crystal & theory & shortest interfacial C–Ru bond, adsorbate C to surface Ru [Å] & shortest interfacial O–Ru bond, adsorbate O to surface Ru [Å] & maximum C-C bond length within the adsorbate [Å] & intra-adsorbate C–O bond length [Å] \\
\hline
Ru(0001) with adsorbed CH$_{3}$CHC(O)CHC & rev-vdW-DF2 & 2.01 & 2.03 & 1.51 & 1.32 \\